Simulation summary

| Compound | Space group | Functional | rms Fermi velocity [10⁵ m/s] | a-axis plasma energy ħω_p [eV] | Plasma energy along the b direction [eV] | ħω_p,c [eV] |
|---|---|---|---|---|---|---|
| CeIr₃ | R3̄m, No. 166 | r2SCAN meta-GGA | 2.27 | 2.16 | 2.16 | 2.51 |
| Co₇Al₃ | C2/m, No. 12 | r2SCAN meta-GGA | 5.06 | 5.22 | 5.92 | 5.12 |
| LaAg | Pnma | r2SCAN meta-GGA | 3.21 | 2.56 | 2.13 | 2.34 |
| TiRh8 | I4/mmm | r2SCAN meta-GGA | 3.36 | 4.32 | 4.32 | 5.37 |
| Nb₃Mo₁₃ | Pm3̄m, No. 221 | r2SCAN meta-GGA | 7.75 | 6.79 | 6.79 | 6.79 |
| TaNi₃Ir₄ | I4/mmm, No. 139 | r2SCAN meta-GGA | 3.22 | 4.80 | 4.80 | 3.32 |
| YAl2 | Cmmm | r2SCAN meta-GGA | 5.01 | 3.41 | 4.98 | 3.57 |
| ZrCr2Al20 | Fd-3m | r2SCAN meta-GGA | 3.62 | 2.90 | 2.90 | 2.90 |
| Hf₃Co₈Cu | R3m, No. 160 | r2SCAN meta-GGA | 2.05 | 2.82 | 2.82 | 2.82 |
| Fe2Co3Si | Cmmm | r2SCAN meta-GGA | 6.37 | 5.20 | 5.23 | 5.21 |
| Lu₂Ni₃Si | P6₃/mmc, No. 194 | r2SCAN meta-GGA | 3.54 | 2.29 | 2.29 | 4.16 |
| Mo₅Ge₃ | I4/mcm, No. 140 | r2SCAN meta-GGA | 3.21 | 2.98 | 2.98 | 3.34 |
| Mn₃Co₄Ge | R3̄m, No. 166 | r2SCAN meta-GGA | 2.39 | 2.90 | 2.90 | 2.37 |
| C14 ZrAl₂ | - | r2SCAN meta-GGA | 2.79 | 1.86 | 1.86 | 2.19 |
| Heusler LiNi₂Ge | - | r2SCAN meta-GGA | 5.53 | 6.52 | 6.52 | 6.52 |
| Fe₄Al₃ | I4/mmm, No. 139 | r2SCAN meta-GGA | 3.64 | 3.41 | 3.41 | 2.21 |
| Rh₄Cu | R3̄m, No. 166 | r2SCAN meta-GGA | 5.21 | 7.91 | 7.91 | 6.10 |
| Fe₃Ni₄Ga | I4/mmm, No. 139 | r2SCAN meta-GGA | 5.58 | 5.94 | 5.94 | 6.08 |
| Sc2Rh5Sn | Pbam | r2SCAN meta-GGA | 2.67 | 3.06 | 2.72 | 3.10 |
| ordered Hf₀.₅Ti₀.₅Al₃ | P4/mmm, No. 123 | r2SCAN meta-GGA | 5.99 | 4.66 | 4.66 | 4.02 |
| MgNiAl₄ | Pmma, No. 51 | r2SCAN meta-GGA | 7.61 | 4.38 | 5.60 | 5.11 |
| B2 CuBe | - | r2SCAN meta-GGA | 12.16 | 9.73 | 9.73 | 9.73 |
| Ni₃Ir₂ | I4/mmm, No. 139 | r2SCAN meta-GGA | 3.79 | 6.42 | 6.42 | 5.29 |
| RbNi2Al9 | P6/mmm | r2SCAN meta-GGA | 6.51 | 2.88 | 2.88 | 4.80 |
| Tb₂TiAl₉ | P4/mmm, No. 123 | r2SCAN meta-GGA | 7.71 | 4.98 | 4.98 | 4.68 |
| LuIr2 | Fd-3m | r2SCAN meta-GGA | 2.90 | 2.71 | 2.71 | 2.71 |
| MgNi | Pm3̄m, No. 221 | r2SCAN meta-GGA | 8.30 | 6.26 | 6.26 | 6.26 |
| ordered RhIn₀.₂Ga₀.₈ | P4/mmm, No. 123 | r2SCAN meta-GGA | 6.96 | 4.86 | 4.86 | 4.62 |
| MnIr₃ | P6₃/mmc, No. 194 | r2SCAN meta-GGA | 2.32 | 2.74 | 2.74 | 3.74 |
| δ-Ni₂Si | - | r2SCAN meta-GGA | 3.97 | 4.47 | 4.50 | 4.16 |
| Ta₂OsAl₃ | P6₃/mmc, No. 194 | r2SCAN meta-GGA | 3.59 | 3.44 | 3.44 | 3.58 |
| Co3AlSi5 | Imm2 | r2SCAN meta-GGA | 6.17 | 6.47 | 6.09 | 5.02 |